Calculated properties

* K2VI4Br2 [C2/m, monoclinic]: r²SCAN+U+rVV10 mean Bader basin volume V_Bader of K 23.2 Å^3, mean Bader basin volume V_Bader of V 10.3 Å^3, mean Bader basin volume V_Bader of I 46.6 Å^3, mean Bader basin volume V_Bader of Br 35.2 Å^3
* C12H18O4 [Cc]: r²SCAN+rVV10 mean Bader basin volume V_Bader of C 8.7 Å^3, mean Bader basin volume V_Bader of H 6.2 Å^3, mean Bader basin volume V_Bader of O 14.6 Å^3
* Sc4RhZnGa2 [R-3m]: r²SCAN mean Bader basin volume V_Bader of Sc 11.5 Å^3, mean Bader basin volume V_Bader of Rh 26.9 Å^3, mean Bader basin volume V_Bader of Zn 22.3 Å^3, mean Bader basin volume V_Bader of Ga 24.5 Å^3
* CeGd3S4 [C2/m, monoclinic]: r²SCAN mean Bader basin volume V_Bader of Ce 21.2 Å^3, mean Bader basin volume V_Bader of Gd 17.7 Å^3, mean Bader basin volume V_Bader of S 26.3 Å^3